Simulation summary

Si(111) surface with each topmost Si atom bonded to one H atom, etch step (*Si)3Si(OCH3) + H2O(g) → (*Si)2Si(OCH3)(OH) + *SiH (H2O breaking the Si-Si back bond), supercell cross-section 1.15 nm² by HSE06-D3(BJ)//r2SCAN+rVV10 with a ωB97M-V cluster correction (remark: not checked against measurements) => adsorption energy E_ads before reaction (negative = exothermic) -0.25 eV, energy change on forming the product from the separated reactants -0.12 eV
reaction CHCCHCCHO* + O* → CHCCHCCO* + OH* on the Rh(100) surface by harmonic transition-state theory on optB88-vdW//rev-vdW-DF2 (remark: the same calculation in rev-vdW-DF2 missed its lab check on barriers) => log10 k_fwd (s⁻¹ per site, unit coverages) at 200 °C 0.7, log10 k_fwd (s⁻¹ per site, unit coverages) at 300 °C 2.9, log10 k_fwd (s⁻¹ per site, unit coverages) at 400 °C 4.5, 300 °C reverse rate constant per site at unit coverages, log10(k/s⁻¹) 2.0
Cu (space group Fm3̄m, no. 225), Ni-S complex formed by replacing two Cu atoms with one Ni and one S, supercell of 108 sites, pair distance 2.21 Å, ideal sites 2.53 Å apart, 4 shared host neighbours by r²SCAN => magnetic moment on the Ni atom 0.00 Bohr magnetons, magnetic moment on the S atom 0.00 Bohr magnetons
Al₂Lu intermetallic (space group Fd3̄m, no. 227), vacancy–O complex (V_Lu–Oᵢ) by r²SCAN => ΔV_rel, 192-site supercell 1.7 Å^3, separation between the defect atom and its nearest Al neighbour 1.85 angstrom, offset of the O atom from the centre of the vacant lattice site 1.89 angstrom, Bader charge on the O point-defect atom -1.71 e
platinum silicide Pt₂Si (space group I4/mmm, no. 139) by RPBE on rescaled r2SCAN geometries (remark: not checked against measurements) => area-normalised bulk conductance in the ballistic limit ([11̄1̄] direction, 300 K) 0.784 ×10¹⁵ S/m²
MgO (space group Fm-3m), Na on Mg's site next to a vacancy of O, charge +1, atom: O with 5 Mg at 2.01 to 2.09 Å and 1 Na at 2.17 Å, 2.2 Å from the defect by r2SCAN ΔSCF (remark: such values missed their lab check) => O 1s BE shift vs. pristine crystal -0.15 eV, initial-state component of the oxygen 1s XPS chemical shift, referenced to the defect-free host -0.20 eV, ΔE_B(O 1s) due to final-state effects (vs. the pristine host) 0.05 eV
amorphous SiO2 with 4.1 OH per nm², reaction O-H* + O-ZnCl* → (O)2Zn* + HCl (later ligand exchange; following O-H* + ZnCl2 → O-ZnCl* + HCl; the grafted Zn is bonded to one O and one OH of the surface), 1.45 nm² cell by HSE06-D3(BJ)//r2SCAN+rVV10 (remark: not checked against measurements; one patch of a glass that a learned potential made) => reaction energy to separated products at the most favourable site found 1.89 eV
OH⁻-mediated Si–O bond scission in the SiO₂ model cluster SiF₃-OSi(OH)₃ in water, etchant 1 mol dm⁻³, 1 additional explicit solvent water, associative mechanism by B3LYP-D4/C-PCM (remark: this method missed its lab check; with so few waters the barrier may be far off) => Gibbs free energy increase at 25 °C between the two points that define the ωB97M-V barrier 99.9 kJ mol⁻¹